Computed values

With r²SCAN on r²SCAN+rVV10 geometries, we obtain for an N atom (in C8H26HfN4; bonded to H, 2 C and Hf; donating an H bond to O) of reacted Hf(NMe2)4 (turned into C8H26HfN4 (with H2 from the slab, on O)) on hydroxyl-covered monoclinic ZrO<sub>2</sub>(001) with a bridging OH density of 7.5 × 10¹⁴ cm⁻² (areal coverage of 0.93 per square nanometer) (remark: other products may be lower) a ground-state q<sub>Bader</sub>(N) of -1.25 e, a Bader charge of N with the core hole (hole charge included) of -1.24 e and a gain in QTAIM electron population of the adsorbate due to the core hole (exaggerates the charge transfer) of 0.14.
With r²SCAN on r²SCAN+rVV10 geometries, we obtain for an N atom (in a molecule with no bond to the surface; bonded to H and 2 C) of intact adsorbed pyrrole on am-HfO<sub>2</sub> with a surface OH concentration of 6.7 per nm² (areal coverage of 0.84 per square nanometer) (remark: one small patch, and a learned potential made the glass) a ground-state q<sub>Bader</sub>(N) of -1.34 e, a Bader charge of N with the core hole (hole charge included) of -1.25 e and a gain in QTAIM electron population of the adsorbate due to the core hole (exaggerates the charge transfer) of 0.11.
With r2SCAN meta-GGA, we obtain for a defect pair of N at the Se position and In at the Zn position in ZnSe (charge 0, atom: N with 3 Zn at 1.99 Å and 1 In at 2.12 Å, part of the defect) a N Bader charge q (ground state) of -1.43 e.
Calculations on an N atom (bonded to 6 Ti at 2.13 to 2.17 Å; 3.0 Å from the defect's centre; 3.5 Å into the electrode from the electrode's outer plane that the polarization points away from) at an N vacancy (3.5 Å into the electrode from the electrode's outer plane that the polarization points towards) in a stack of orthorhombic Hf<sub>0.5</sub>Zr<sub>0.5</sub>O<sub>2</sub> thin film between (111)-oriented TiN electrodes, with 5.6 additional oxygen atoms per square nanometer with r2SCAN meta-GGA (remark: one small model of the interface; the oxide has a head-to-head domain wall) yield a q<sub>Bader</sub>(N) in the ground state of -1.84 e.
Calculations on As on N's site next to Ca on Ga's site in wurtzite GaN (space group P63mc) (charge +3, atom: N with 1 As at 1.89 Å, 2 Ga at 1.94 to 1.96 Å and 1 Ca at 2.24 Å, 1.7 Å from the defect) with r2SCAN meta-GGA yield a N Bader charge q (ground state) of -1.49 e and a Bader charge difference Δq of N (defective minus pristine crystal) of 0.12 e.
Calculations on a defect pair of the H interstitial and B on the N site in h-BN (space group P6<sub>3</sub>/mmc, hexagonal) (at the measured lattice, charge -1, atom: N with 3 B at 1.42 to 1.46 Å, 2.6 Å from the defect) with r2SCAN meta-GGA yield a N Bader charge q (ground state) of -2.23 e and a Bader charge difference Δq of N (defective minus pristine crystal) of -0.01 e.
With r²SCAN on r²SCAN+rVV10 geometries, we obtain for an N atom (in C6H14NSi; bonded to 2 C and Si) of reacted SiH3(NiPr2) (split into C6H14NSi (on Pd) and 3 × H (on Pd)) on clean Pd(111) (areal coverage of 0.95 per square nanometer) (remark: other products may be lower) a ground-state q<sub>Bader</sub>(N) of -1.56 e, a Bader charge of N with the core hole (hole charge included) of -1.34 e and a gain in QTAIM electron population of the adsorbate due to the core hole (exaggerates the charge transfer) of 0.76.
Calculations on the N interstitial in Au (space group Fm-3m, cubic) (lowest-energy site, N coordinated by 4 Au) with r2SCAN meta-GGA yield a q<sub>Bader</sub>(N) of -0.74 e and a N Bader volume of 9.1 Å3.
With r²SCAN on r²SCAN+rVV10 geometries, we obtain for an N atom (in NH; bonded to H, and to 2 Ge of the surface) of reacted NH (inserted into a surface Ge-Ge bond) on clean Ge(100)-p(2×2) surface with asymmetric dimers (areal coverage of 0.78 per square nanometer) (remark: other products may be lower) a ground-state q<sub>Bader</sub>(N) of -1.40 e, a Bader charge of N with the core hole (hole charge included) of -1.27 e and a gain in QTAIM electron population of the adsorbate due to the core hole (exaggerates the charge transfer) of 0.64.
With r²SCAN on r²SCAN+rVV10 geometries, we obtain for a surface N atom (bonded to Si, and to W of the adsorbate; accepting an H bond from N; level with the adsorbate-free surface's top heavy atom) beside the adsorbed product of the step N-WCl4* + N2H4 → N-WCl3(NHNH2)* + HCl (earlier: WCl5 binds at N-H and loses Cl as HCl) on β-Si3N4(0001) with 6.0 NH2 and 6.0 NH per nm² (coverage 0.67 per nm²) (remark: the product may have lower forms) a ground-state q<sub>Bader</sub>(N) of -1.57 e and a Bader charge of N with the core hole (hole charge included) of -1.31 e.
Calculations on cleavage along a (111) plane doped with N at Si sites in CoSi<sub>2</sub> (space group Fm-3m, cubic) (fluorite-type structure, 2.05 N per nm² (1 per 4 primitive surface cells), charge-neutral cell, cleaved between atomic planes 1.53 Å apart, Si-terminated on both sides, N on the relaxed surface after cleavage) with r2SCAN meta-GGA (remark: r2SCAN probably overstates the clean faces' magnetism) yield a q<sub>Bader</sub>(N) of -1.26 e, a minimum N-Co distance of 1.779 Å and a height h_N above the highest host surface atom of -0.29 Å.
With r2SCAN meta-GGA, we obtain for a defect pair of Ta at the Mo position and N at the S position in 2H-MoS<sub>2</sub> (2H polytype, at the measured lattice, charge 0, atom: N with 2 Mo at 2.00 Å and 1 Ta at 2.02 Å, part of the defect) a N Bader charge q (ground state) of -1.17 e.
Calculations on a defect pair of Li at the Al position and Hf at the Al position in AlN (q = -1) with r2SCAN meta-GGA yield a Bader partial charge q on one nitrogen atom lying 1.4 Å from the defect center of -2.06 e, a Bader partial charge q on one nitrogen atom lying 1.9 Å from the defect center of -2.34 e, a mean Bader charge per atom for 2 N atoms lying 2.7 Å from the defect center of -2.21 e, a mean Bader charge per atom for 2 Al atoms lying 2.7 Å from the defect center of 2.40 e, a mean Bader charge per atom for 2 N atoms lying 3.0 Å from the defect center of -2.35 e and a Bader partial charge q on one aluminum atom lying 3.4 Å from the defect center of 2.40 e.
Calculations on an N atom (bonded to 2 C and Hf, and to Ga of the surface; N-C 1.47 to 1.48 Å, N-Hf 2.52 Å, N-surface Ga 1.94 Å; one of 2 alike) of intact adsorbed Hf(NMe2)4 on clean β-Ga<sub>2</sub>O<sub>3</sub>(010) surface (areal coverage of 0.73 per square nanometer) with r²SCAN on r²SCAN+rVV10 geometries (remark: the surface is metastable, as it has a lower form; partly dissociated, with a bond stretched by over 18%; a bond of the surface opens) yield a ground-state q<sub>Bader</sub>(N) of -1.26 e, a Bader charge of N with the core hole (hole charge included) of -1.19 e, a gain in QTAIM electron population of the adsorbate due to the core hole (exaggerates the charge transfer) of 0.28 and a full span of initial-state N 1s XPS shifts within the set of like atoms (highest − lowest) of 0.06 eV.
Calculations on N trapped at a vacancy of Si in TaSi2 (space group P6222) (N next to 1 Si and 2 Ta) with r2SCAN meta-GGA yield a q<sub>Bader</sub>(N) of -1.77 e and a N Bader volume of 11.8 Å3.
Calculations on an N atom (bonded to 2 C and Ti; one of 2 alike) of intact adsorbed Ti(NMe2)4 on pristine (001) facet of C54-type TiSi<sub>2</sub> (areal coverage of 0.64 per square nanometer) with r²SCAN on r²SCAN+rVV10 geometries (remark: the thin slab distorts; the surface is metastable, as it has a lower form; partly dissociated, with a bond stretched by over 18%) yield a ground-state q<sub>Bader</sub>(N) of -1.21 e, a Bader charge of N with the core hole (hole charge included) of -1.17 e and a gain in QTAIM electron population of the adsorbate due to the core hole (exaggerates the charge transfer) of 0.68.